Simulation summary

Formula & Space group & System & Functional & Ionization energy [eV] \\
\hline
(310) Al$_3$AsP$_2$ surface & Cmc2$_1$ & - & r²SCAN+rVV10 & 5.80 \\
Cs4Zr5O12 & P-3m1 & (0001) surface & r²SCAN+rVV10 & 4.16 \\
La6O8(O2) & C2/m & (11-2) surface & r2SCAN & 4.92 \\
(100) AcBrS surface & P2$_1$/c & - & r²SCAN+rVV10 & 6.28 \\
(11$\bar{1}$) LaLi$_2$N$_3$Si surface & C2/m & - & r2SCAN & 2.18 \\
Zr7Co4As8 & F-43m & (310) surface, no spin & r2SCAN & 4.04 \\
AgSc(CO3)2 & R-3 & (0001) surface & r²SCAN+rVV10 & 5.63 \\
(0001) AlO$_3$Rh surface & P6$_3$/mmc & - & r2SCAN & 5.62 \\